DFT results

At the DFT-HSE06 level, a substitutional nitrogen impurity (N_O) in an amorphous oxide of Ga and Zn in the atomic ratio 1:1 (site: O, original bonds: O–Ga 1.85 Å, O–Ga 1.86 Å, O–Ga 1.87 Å) (remark: a learned potential made the glass; not checked against measurements, and a related check on crystals missed; one site in one model) shows a reaction energy for filling the oxygen vacancy with ½N2 (charge state 0 → -1, Fermi level at the CBM, negative if favorable) of -0.19 eV and a reaction energy for filling the oxygen vacancy with ½N2 (charge state +2 → -1, Fermi level at the CBM, negative if favorable) of -2.03 eV.